When Bi4Te3Se3 (space group Cm) is calculated with HSE06, the theoretical energy band gap is 0.51 eV.
We ran HSE06 on CuIn2AsS2 (space group I-4m2) and found that its theoretical energy band gap is 0.67 eV.
We ran HSE06 on SnTa2O6 (space group Pnma) and found that its theoretical energy band gap is 2.91 eV.
When Cu2MoO4 (space group I41/amd) is calculated with HSE06, the theoretical energy band gap is 3.08 eV.